HSE06 gives SnPb3O4 (I4mm, No. 107) a calculated electronic band gap of 1.96 eV.